Calculated properties

Compound, System, Method, Remark, Result
an isolated pair of neutral Mg and Te atoms, "lowest electronic state found, relative to the separate atoms", scalar-relativistic r2SCAN, not checked against measurements, interaction energy at a separation of 2 Å 0.202 eV; interaction energy at a separation of 2.2 Å -1.233 eV; interaction energy at a separation of 2.4 Å -1.667 eV
low quartz (SiO2), "C substitutional on Si, charge +1, spin 1/2, about C1 symmetry, nucleus: Si with 4 O at 1.60 to 1.66 Å, 1.66 Å from the atom with the most spin", r2SCAN on HSE06 geometries, the isotropic part lacks core polarization, Si-29 contact hyperfine constant 40.8 MHz; anisotropic ²⁹Si hyperfine constant b (A∥ = a + 2b) -0.77 MHz
Al(CH3)2 adsorbed on RhAl(110) exposing both Al and Rh atoms, -, RPBE//rev-vdW-DF2, the same calculation in rev-vdW-DF2 missed its lab check, "ΔEf (vs. Al(s), CH4(g), H2(g)) 0.62 eV"
gas-phase reaction CH3CH2SH + Si(OH)(OSiH3)3 → H2O + Si(OSiH3)3(SCH2CH3), second reactant: a molecular model of a lone silanol; surface modeled: silica, transition-state theory with Eckart tunneling on ωB97M-V//ωB97X-D3(BJ), not checked against measurements, log10 of the fraction of collisions leading to reaction at 100 °C (high-pressure limit) -27.5; log10 of the fraction of collisions leading to reaction at 200 °C (high-pressure limit) -23.4; log10 of the fraction of collisions leading to reaction at 300 °C (high-pressure limit) -20.6; log10 of the fraction of collisions leading to reaction at 400 °C (high-pressure limit) -18.6